Calculated properties

According to r2SCAN, an O atom (bonded to 1 In, 1 Ga and 1 Zn; 2.69 Å from the defect) at an O vacancy (charge +2; the missing O was bonded to 3 In; nearest metals In at 2.1 Å, In at 2.2 Å, In at 2.4 Å, Ga at 3.2 Å and In at 3.3 Å) in amorphous form of InGaZnO4 (remark: such values missed their lab check; a learned potential made the glass) has a C_Q(¹⁷O) of 4.48 MHz and an electric-field-gradient (EFG) asymmetry η of 0.47.
According to r2SCAN, an O atom (bonded to 2 In and 1 Zn at 1.97 to 2.11 Å) in amorphous indium gallium zinc oxide with an atomic ratio of In:Ga:Zn = 3:2:1 (no defects, quench #4) (remark: such values missed their lab check; a learned potential made the glass) has a C_Q(¹⁷O) of 4.49 MHz and an electric-field-gradient (EFG) asymmetry η of 0.37.
At the LAK on r²SCAN geometries level, an O atom (bonded to 3 Ga; 3.05 Å from the defect) at an O vacancy with one H 2.9 Å away (charge -1; as H on metal; the missing O was bonded to 1 In and 2 Ga; the metals nearest to the vacant site are Ga at 1.4 Å, Ga at 1.6 Å, In at 2.2 Å, Ga at 2.8 Å and Ga at 3.5 Å) in amorphous indium gallium zinc oxide with an atomic ratio of In:Ga:Zn = 2:3:1 (remark: such values missed their lab check; a learned potential made the glass; metals trap two of the electrons, and in HSE06 such forms are almost never as stable as charge +1) shows a C_Q(¹⁷O) of 4.23 MHz.
According to HSE06 on r²SCAN geometries, an O atom (bonded to 3 Ga; 3.15 Å from the defect) at an O vacancy with one H 2.1 Å away (charge -1; as H on metal; the missing O was bonded to 2 In and 1 Ga; the metals nearest to the vacant site are Ga at 1.6 Å, In at 2.0 Å, In at 2.2 Å, In at 3.7 Å and Ga at 3.7 Å) in a-In-Ga-O (cation ratio In:Ga = 1:1) (remark: such values missed their lab check; a learned potential made the glass; it may ionize in a larger cell; metals trap two of the electrons, and in HSE06 such forms are almost never as stable as charge +1) has a C_Q(¹⁷O) of 6.00 MHz.
According to HSE06 on r²SCAN geometries, an O atom (bonded to 1 In and 2 Ga; 2.91 Å from the defect) at an O vacancy with one H 2.3 Å away (charge -1; as H on metal; the missing O was bonded to 4 In; the metals nearest to the vacant site are Ga at 1.6 Å, In at 2.2 Å, In at 2.3 Å, In at 2.6 Å and In at 3.7 Å) in amorphous In-Ga oxide (In:Ga = 3:1) (remark: such values missed their lab check; a learned potential made the glass; it may ionize in a larger cell; metals trap two of the electrons, and in HSE06 such forms are almost never as stable as charge +1) has a C_Q(¹⁷O) of 4.91 MHz.
At the LAK on r²SCAN geometries level, an O atom (bonded to 1 Ga and 2 Zn; to 2 Ga and 1 Zn without the defect; 2.36 Å from the defect) at interstitial H (charge -1; as a hydroxyl; nearest metals Ga at 2.5 Å, Zn at 2.6 Å, Zn at 2.8 Å, Zn at 2.8 Å and Ga at 3.1 Å) in amorphous Ga-Zn oxide (Ga:Zn = 1:1) (remark: such values missed their lab check; a learned potential made the glass; metals trap two of the electrons; includes a lasting rearrangement of the glass) shows a C_Q(¹⁷O) of 4.39 MHz.
According to HSE06 on r²SCAN geometries, an O atom (bonded to 3 In; 1.52 Å from the defect) at interstitial H (charge +1; as a hydroxyl; nearest metals In at 2.6 Å, In at 2.7 Å, In at 2.7 Å, In at 2.9 Å and In at 2.9 Å) in amorphous form of In2O3 (remark: such values missed their lab check; a learned potential made the glass) has a C_Q(¹⁷O) of 3.30 MHz.
At the r2SCAN level, an O atom (bonded to 3 Ga; 3.27 Å from the defect) at an O vacancy holding one H (charge +1; as H on metal; the missing O was bonded to 3 Ga; nearest metals Ga at 1.8 Å, Ga at 2.1 Å, Ga at 2.4 Å, Ga at 3.2 Å and Ga at 3.5 Å) in amorphous form of Ga2O3 (remark: such values missed their lab check; a learned potential made the glass) shows a C_Q(¹⁷O) of 6.40 MHz and an electric-field-gradient (EFG) asymmetry η of 0.41.